First-principles data

Within HSE06 hybrid DFT, triclinic C₂₆H₃₀Cl₂F₂N₄O₂Pd (P1̄, triclinic) is found to have a calculated smallest direct gap of 3.92 eV and a bandgap calculated with spin–orbit coupling (SOC) of 3.85 eV.
Within HSE06 hybrid DFT, rhombohedral magnesium titanium phosphate (MgTi₄(PO₄)₆) (R3̄, rhombohedral) is found to have a calculated smallest direct gap of 4.35 eV and a bandgap calculated with spin–orbit coupling (SOC) of 4.35 eV.
monoclinic Ca1 Cd1 Cl2 O2 Sr1 (Cm, monoclinic) was studied in HSE06 hybrid DFT, where its calculated smallest direct gap equals 5.00 eV and its bandgap calculated with spin–orbit coupling (SOC) equals 4.74 eV.
Within HSE06 hybrid DFT, cubic F6 K2 Rh1 Tl1 (Fm3̄m, cubic) is found to have a calculated smallest direct gap of 4.23 eV, a bandgap calculated with spin–orbit coupling (SOC) of 4.11 eV and a calculated min. direct gap (incl. SOC) of 4.11 eV.
Within HSE06 hybrid DFT, monoclinic Ag2 Pu1 Se4 Tl2 (C2/m, monoclinic) is found to have a calculated smallest direct gap of 1.03 eV.
Within HSE06 hybrid DFT, ZnNiGeO4 (P4122) is found to have a calculated smallest direct gap of 3.76 eV.
Within HSE06 hybrid DFT, Y2O2Te (Fddd) is found to have a calculated smallest direct gap of 2.54 eV, a bandgap calculated with spin–orbit coupling (SOC) of 2.41 eV and a calculated min. direct gap (incl. SOC) of 2.41 eV.
Within HSE06 hybrid DFT, monoclinic C₁₆H₆CoN₁₀ (P2₁/c, monoclinic) is found to have a calculated smallest direct gap of 3.50 eV.
CsRb(ClO3)2 (C2/c) was studied in HSE06 hybrid DFT, where its calculated smallest direct gap equals 7.26 eV and its bandgap calculated with spin–orbit coupling (SOC) equals 7.26 eV.
Within r²SCAN+rVV10, monoclinic lanthanum sesquichloride (La₂Cl₃) (C2/m, monoclinic) is found to have a calculated smallest direct gap of 0.44 eV.
tetragonal Ba8 H2 O1 Sb4 (I4/mmm, tetragonal) was studied in HSE06 hybrid DFT, where its calculated smallest direct gap equals 1.14 eV, its bandgap calculated with spin–orbit coupling (SOC) equals 0.94 eV and its calculated min. direct gap (incl. SOC) equals 0.94 eV.
rhombohedral Be2 F8 Mo1 Tl1 (R3̄, rhombohedral) was studied in HSE06 hybrid DFT, where its calculated smallest direct gap equals 4.96 eV.